Calculated properties

Calculations on Ta₄Nb₄NiPd₃ in I4mm with r²SCAN yield a lattice constant a of 4.633 Å, a lattice constant c of 18.53 Å, a density of 12.30 g/cm³, a mean distance to the nearest neighbour of 2.722 Å, a shortest distance from Nb to its first shell of neighbours of 2.797 Å and a longest distance from Nb to its first shell of neighbours of 3.306 Å.
With DD-PBE0, we obtain for Li₂SrSe₂ in P3̄m1 a calculated smallest direct gap of 4.425 eV.